With r2SCAN+rVV10, we obtain for a surface Si atom (bonded to 4 Ni and Si, and to Zn of the adsorbate; 0.1 Å below the adsorbate-free surface's top heavy atom) beside intact adsorbed ZnEt2 on bare Pnma-NiSi(010) (shortest cell edge along b) (coverage 0.44 per nm²) (remark: the thin slab distorts; the surface is metastable, as it has a lower form; at best metastable, as a reacted form is lower) a smallest bonded Si–Ni distance of 2.22 Å, a d_max(Si–Ni) of 2.33 Å, an internuclear distance of the silicon-silicon bond of 2.50 Å and a d(Si–Zn_ads) of 2.51 Å.